Computed values

[DFT-r2SCAN] H interstitial in amorphous In-Ti-O (In:Ti = 5:1), Δμ = 0 relative to ½H₂, EF = CBM, sample 5 with 155 atoms (remark: a learned potential made the glass; not checked against measurements): formation energy at the most stable site (charge +1) = -1.16 eV, formation energy at the most stable site (charge -1, counting only the hydride at -1) = 0.91 eV
[DFT-r2SCAN] InAl7N8 (space group Cm), Re on Al's site, an ordered alloy, on the 4b site with 4 N neighbours at a mean 1.90 Å: distance from the Re atom to its nearest neighbour, N (charge +4) = 1.82 Å, displacement of the Re atom from the lattice site (charge +4) = 0.06 Å, distance from the Re atom to its nearest neighbour, N (charge +3) = 1.86 Å, displacement of the Re atom from the lattice site (charge +3) = 0.08 Å, distance from the Re atom to its nearest neighbour, N (charge +2) = 1.94 Å, displacement of the Re atom from the lattice site (charge +2) = 0.11 Å
[rev-vdW-DF2] Ni(C₂H₄)Cl* on Ni(111) (remark: this method missed its lab check): formation energy (against Ni(s), CH4(g), HCl(g) and H2(g)) = 0.68 eV
[PBEsol on r2SCAN geometries] trigonal ditantalum carbide (space group P3̄m1, no. 164), vacancy-assisted Ga migration, replacing tantalum, with a tantalum-site vacancy as its partner (remark: not checked against measurements): solute-vacancy binding energy (positive if they attract) = 0.76 eV
[r2SCAN+rVV10] pristine monoclinic HfO₂(1̄11), ligand transfer O* + Hacnac → O-H* + acnac* (acnac = 4-iminopent-2-en-2-olate), which hands acnac to a top Hf atom (originally bonded to 6 O), 1.31 nm² slab cell: length of the new O-Hf bond in the product = 2.20 Å, length of the new H-O bond in the product = 0.96 Å
[DFT-r2SCAN] CdTe (space group F-43m) doped with 2.3×10²⁰ cm⁻³ As occupying 1.56% of the Te sublattice, periodic doping, neutral charge state, lattice vectors held at pristine r2SCAN+rVV10 values, SOC off (remark: not checked against measurements): shift of the valence band edge on doping (aligned at the host's cores) = 0.053 eV, spectral weight kept by the valence band edge = 91 %, share of the valence band edge on As = 4.5 %, shift of the conduction band edge on doping (aligned at the host's cores) = 0.010 eV, spectral weight kept by the conduction band edge = 100 %, share of the conduction band edge on As = 0.7 %
[DD-PBE0 on HSE06 geometries] tetragonal rutile stannic oxide, Ta(Sn)–Zn(Sn) pair, charge 0, spin 1/2, about Cs symmetry, nucleus: Sn with 6 O at 2.01 to 2.08 Å, 4.7 Å from the atom with the most spin: net spin on the atom (in its Voronoi cell) = 0.000 electrons
[ωB97X-D3(BJ)] post-reaction complex of the ligand exchange MoH(O)₂Br + AlH₃ → MoH₂(O)₂ + AlH₂Br in the gas phase, spin-zero state: Mo-Br distance (bond that the reaction breaks) = 2.52 Å, Mo-Br Mayer bond order (bond that the reaction breaks) = 0.80, Al-H distance (bond that the reaction breaks) = 3.86 Å, Al-H Mayer bond order (bond that the reaction breaks) = 0.00, Mo-H distance (bond that the reaction forms) = 1.68 Å, Mo-H Mayer bond order (bond that the reaction forms) = 0.86